Simulation summary

With r2SCAN+SOC, we obtain for the (11-20) surface of scandium zirconium phosphide ScZrP2 [R-3m] (t_film = 9.2 Å) an electronic density of states near the Fermi level (within about 0.2 eV) of 0.317 states/eV per atom. Calculations on the (110) surface of Cs2TaF2Br4 [C2/m] (12.2 Å film) with DFT-PBEsol yield an electronic density of states near the Fermi level (within about 0.2 eV) of 0.517 states/eV per atom. Calculations on the intermetallic Ti4Al3(0001) surface [P63/m] (t_film = 9.0 Å) with DFT (r2SCAN) yield an electronic density of states near the Fermi level (within about 0.2 eV) of 0.991 states/eV per atom. With DFT (r2SCAN), we obtain for the Bi3 Sb2 Te2(100) surface [C2/m] (t_film = 14.4 Å) an electronic density of states near the Fermi level (within about 0.2 eV) of 0.300 states/eV per atom.